When Fe2CrGe (Fm-3m) is calculated with r2SCAN meta-GGA, the density is 8.15 g/cm³, the energy above competing phases is 176 meV/atom, the cohesive energy is 4.05 eV/atom and the states at Fermi level is 0.86 per eV per atom.
We ran vdW-DF-cx on TaMoTe$_4$ (Pmn2$_1$, orthorhombic) and found that its density is 8.63 g/cm³, its energy above competing phases is 3 meV/atom and its states at Fermi level is 0.38 per eV per atom.
When Pb$_8$BiIn$_{15}$O$_{40}$ (Cm, monoclinic) is calculated with r2SCAN meta-GGA, the density is 7.24 g/cm³, the energy above competing phases is 48 meV/atom and the cohesive energy is 4.15 eV/atom.
We ran r2SCAN meta-GGA on RbKCl$_2$ (R$\bar{3}$m, rhombohedral) and found that its density is 2.42 g/cm³, its energy above competing phases is 3 meV/atom and its cohesive energy is 3.28 eV/atom. Measurements on K0.5Rb0.5Cl (alloy, rock salt, Fm-3m) find a density of 2.434 g/cm³ (300 K, X-ray density).
We ran r2SCAN+rVV10 on NiSn$_{15}$Te$_{16}$ (R3m, rhombohedral) and found that its density is 6.46 g/cm³, its energy above competing phases is 39 meV/atom, its cohesive energy is 3.27 eV/atom and its states at Fermi level is 0.07 per eV per atom.
When Cu$_2$HgGeTe$_2$S$_2$ (C2, monoclinic) is calculated with r2SCAN+rVV10, the density is 6.33 g/cm³, the energy above competing phases is 55 meV/atom and the cohesive energy is 3.26 eV/atom.
We ran r2SCAN+rVV10 on Bi$_2$Sb$_2$S$_3$ (R$\bar{3}$m, rhombohedral) and found that its density is 6.48 g/cm³, its energy above competing phases is 36 meV/atom, its cohesive energy is 3.13 eV/atom and its states at Fermi level is 0.03 per eV per atom.
We ran r2SCAN meta-GGA on Ni$_{20}$Si$_{12}$O (P$\bar{3}$1m, trigonal) (no spin) and found that its density is 7.02 g/cm³, its cohesive energy is 5.06 eV/atom and its states at Fermi level is 0.364 per eV per atom.
When HgGaAlS$_4$ (I$\bar{4}$, tetragonal) is calculated with r2SCAN meta-GGA, the density is 4.42 g/cm³, the energy above competing phases is 2 meV/atom and the cohesive energy is 3.50 eV/atom.
We ran HSEsol on Cu$_8$In$_4$Al$_4$Te$_{15}$Se (P1, triclinic) and found that its density is 5.74 g/cm³ and its energy above competing phases is 10 meV/atom.
When Y$_4$Zn$_3$Al (Pmmm, orthorhombic) is calculated with r2SCAN meta-GGA, the density is 5.25 g/cm³, the energy above competing phases is 5 meV/atom, the cohesive energy is 3.47 eV/atom and the states at Fermi level is 0.74 per eV per atom.
We ran r2SCAN meta-GGA on Sm$_2$Rh$_3$Ge (R$\bar{3}$m, rhombohedral) and found that its density is 10.44 g/cm³, its energy above competing phases is -14 meV/atom and its states at Fermi level is 0.52 per eV per atom.
When MoCr$_2$MnAl$_2$ (P4mm, tetragonal) is calculated with r2SCAN meta-GGA, the density is 6.12 g/cm³, the energy above competing phases is 105 meV/atom, the cohesive energy is 3.95 eV/atom and the states at Fermi level is 0.46 per eV per atom.
We ran r2SCAN meta-GGA on ScGaO$_3$ (Pnma, orthorhombic) and found that its density is 5.40 g/cm³, its energy above competing phases is 56 meV/atom and its cohesive energy is 5.99 eV/atom.
When Ac (Fm-3m) is calculated with r2SCAN meta-GGA, the density is 8.15 g/cm³, the cohesive energy is 3.52 eV/atom and the states at Fermi level is 1.912 per eV per atom. Experiment gives Ac (fcc, Fm-3m) a density of 10.07 g/cm³ (298 K, X-ray).
When Ta$_4$MoC$_4$ (P3m1, trigonal) is calculated with r2SCAN meta-GGA, the density is 13.56 g/cm³, the energy above competing phases is 35 meV/atom, the cohesive energy is 8.13 eV/atom and the states at Fermi level is 0.41 per eV per atom.
We ran r2SCAN meta-GGA on Heusler Cu$_2$HfAl (Fm$\bar{3}$m, cubic) and found that its density is 9.45 g/cm³, its energy above competing phases is 14 meV/atom, its cohesive energy is 4.79 eV/atom and its states at Fermi level is 0.28 per eV per atom.
We ran r2SCAN meta-GGA on Zr4Ta2C5 (C2/m) and found that its density is 8.83 g/cm³, its energy above competing phases is -1 meV/atom, its cohesive energy is 7.88 eV/atom and its states at Fermi level is 0.25 per eV per atom.
We ran r2SCAN meta-GGA on DyTaO$_4$ (C2/c, monoclinic) and found that its density is 9.23 g/cm³ and its energy above competing phases is -67 meV/atom.
When Ti8O2N3 (C2/m) is calculated with r2SCAN meta-GGA, the density is 5.10 g/cm³, the energy above competing phases is 73 meV/atom, the cohesive energy is 6.22 eV/atom and the states at Fermi level is 0.57 per eV per atom.
When PbZr$_4$Se$_8$ (R$\bar{3}$m, rhombohedral) is calculated with r2SCAN+rVV10, the density is 5.63 g/cm³, the energy above competing phases is 41 meV/atom, the cohesive energy is 5.15 eV/atom and the states at Fermi level is 0.39 per eV per atom.
When CaMg$_7$Zn$_{56}$O$_{64}$ (Cm, monoclinic) is calculated with r2SCAN meta-GGA, the density is 5.35 g/cm³, the energy above competing phases is 16 meV/atom and the cohesive energy is 3.97 eV/atom.
We ran r2SCAN meta-GGA on Os$_5$Pt (C2/m, monoclinic) and found that its density is 22.32 g/cm³, its energy above competing phases is 155 meV/atom, its cohesive energy is 7.56 eV/atom and its states at Fermi level is 0.77 per eV per atom.
When CaNi$_4$C (Cmcm, orthorhombic) is calculated with r2SCAN meta-GGA, the density is 5.21 g/cm³, the energy above competing phases is 434 meV/atom, the cohesive energy is 4.41 eV/atom and the states at Fermi level is 0.54 per eV per atom.